Formula & System & Functional & Remark & O 1s binding energy shift without final-state effects, relative to the O average in the defect-free film [eV] & O 1s binding energy shift in the initial-state approximation, relative to the same atom without the defect [eV] \\
\hline
amorphous InGaZnO4 of low density (4.75 g/cm³) & O atom (bonded to 1 In, 1 Ga and 1 Zn; 3.17 Å from the defect) at an O vacancy (charge +2; the missing O was bonded to 1 In and 2 Ga; nearest metals In at 2.5 Å, Ga at 2.6 Å, Ga at 2.8 Å, Zn at 3.3 Å and Zn at 3.3 Å) & r²SCAN & not checked against measurements; a learned potential made the glass; without the cell's charged background, about 0.2 eV higher per unit of positive charge; with the core hole its sign may differ & 0.80 & 0.38 \\